Calculated properties

| formula | space group | case | method | remark | surface energy [J/m^2] |
|---|---|---|---|---|---|
| (010)-oriented Ru2P surface | #62 | d_slab = 7.7 Å | DFT (PBEsol) | - | 2.4 |
| (11-20)-oriented ordered Mg0.25Zn0.75O surface | #156 | d_slab = 4.9 Å | DFT (PBE) | - | 1.0 |
| (001)-oriented TiGe2O6 surface | #5 | d_slab = 5.8 Å | DFT (LDA) | doubtful: it includes the strain energy of another functional's geometry | 1.5 |
| (100)-oriented Ti2AlAs surface | #44 | d_slab = 6.9 Å | RPBE | doubtful: it includes the strain energy of another functional's geometry | 1.3 |
| (010)-oriented PdNiGe surface | #38 | d_slab = 16.6 Å | DFT (r2SCAN) | doubtful: it includes the strain energy of another functional's geometry | 1.7 |
| tetrataenite (NiFe) | - | (110) surface plane, d_slab = 5.3 Å | DFT (LDA) | doubtful: it includes the strain energy of another functional's geometry | 3.0 |
| ecandrewsite (ZnTiO3) | - | (0001) surface plane, d_slab = 9.2 Å | PW91 | doubtful: it includes the strain energy of another functional's geometry | 0.6 |
| (100)-oriented YAl3N4 surface | #12 | d_slab = 19.8 Å | DFT (PBEsol) | doubtful: it includes the strain energy of another functional's geometry | 2.2 |